Computed values

[r2SCAN meta-GGA] CaNbO3(11-20) surface in R3c, 5.6 Å film: D(E) averaged from about 0.2 eV below to about 0.2 eV above EF = 0.556 states/eV per atom
[DD-PBE0] TiV2MoO10 in P4, neutral V vacancy, 28-atom cell: calculated maximum gap around the Fermi energy = 2.821 eV, calculated HOMO-LUMO gap = 2.821 eV, total spin moment ms of the cell = 1 Bohr magnetons
[r2SCAN meta-GGA] VIr8(110) surface in I4/mmm, 11.4 Å film: D(E) averaged from about 0.2 eV below to about 0.2 eV above EF = 1.074 states/eV per atom
[N12] cesium hexachloroplumbate(IV) (Cs2PbCl6) in P-3m1, (10-10) face, 12.6 Å film: E_vac − E_CBM = 4.7 eV
[r2SCAN meta-GGA] Nb4Ni in Fmmm: a = 3.412 Å, cell parameter along the b axis = 4.319 Å, unit-cell edge length c = 22.28 Å, theoretical density = 8.706 g/cc, mean nearest-neighbor separation = 2.651 Å, smallest interatomic separation = 2.584 Å
[DFT-LDA] Zn3In2Ge3N8 in Pm, neutral N vacancy defect (Vac_N) (site 6 of 8), 32-atom cell, from the pure elements (remark: doubtful: it includes the strain energy of another functional's geometry): E_form = 2.3 eV
[vdW-DF-C09] MnAu4Ag(101) surface in P4/mmm, 6.3 Å film (remark: not the ground state): D(E) averaged from about 0.2 eV below to about 0.2 eV above EF = 0.377 states/eV per atom, spin polarization ratio near the Fermi energy = -23.22 %, highest spin moment of any atom = 4.134 Bohr magnetons
[rVV10] In5GaSe3S3 in Cm, ultrathin sheet, 1 layer: E_vac − E_CBM = 4.9 eV
[HSE06 hybrid DFT] barium disilicide (BaSi2) in P4_332, substitutional In impurity at the Si site (In_Si), 1 in 16: calculated maximum gap around the Fermi energy = 0.216 eV, calculated HOMO-LUMO gap = 0.000 eV; vs experiment: undoped BaSi2 (Pnma): band gap = 1.3 eV
[r2SCAN meta-GGA] MgHf3N in Cmcm: a = 3.266 Å, cell parameter along the b axis = 11.83 Å, unit-cell edge length c = 9.186 Å, theoretical density = 10.74 g/cc, mean nearest-neighbor separation = 2.378 Å, smallest interatomic separation = 2.206 Å
[r²SCAN+SOC] PtBiSb(001) surface in P2_13, 13.2 Å film (remark: doubtful: it includes the strain energy of another functional's geometry): γ_surf = 0.7 J/m^2
[DFT (PBEsol)] Mg6STe3Se2 in C2/m (remark: doubtful): static εr = 32